Compound, Symmetry, Method, Remark, Energy of formation [eV/atom], experiment
tetragonal Ga3AlAs4, P-4m2, PBEsol+D3, -, -0.35, -
La2ScNb, Pmm2, DFT (LDA), -, 0.36, -
In2BSb3, Imm2, PET-OMat-S (machine-learned potential), -, 0.18, -
HfSiO4, Cmmm, WC, doubtful: it includes the strain energy of another functional's geometry, -3.01, "HfSiO4 (hafnon (zircon structure), I41/amd): formation enthalpy -2050.6 kJ/mol (298 K, drop solution calorimetry)"
CdHgSnSe4, I-4, PBE+D3(BJ), doubtful: it includes the strain energy of another functional's geometry, -0.36, -
monoclinic W6C5, C2/m, LAK, doubtful: it includes the strain energy of another functional's geometry, 0.19, -
Cu3Hg3P4, P-43m, DFT (PBEsol), -, 0.22, -
cubic Ta3AlC, Pm-3m, SevenNet-l3i5 (machine-learned potential), -, -0.36, -
trigonal PbHg2STe2, P3m1, DFT (LDA), -, -0.11, -
trigonal SnZnO2, P3m1, PBE+D3, doubtful: it includes the strain energy of another functional's geometry, -1.16, -
Pb2HfTiO6, R3m, DFT (PBE), -, -2.45, -
rhombohedral Cd2AsCl, R-3m, PET-OMat-S (machine-learned potential), -, -0.40, -
orthorhombic HfZrTi2Se8, C222, RPBE, doubtful: it includes the strain energy of another functional's geometry, -0.97, -
YZnGaO4, R3m, DFT (r2SCAN), doubtful: it includes the strain energy of another functional's geometry, -2.62, -
MgCdAs2O7, C2, DFT (PBE), doubtful: it includes the strain energy of another functional's geometry, -1.46, -
monoclinic TaNb3Se8, P2/m, SevenNet-0 (machine-learned potential), -, -0.63, -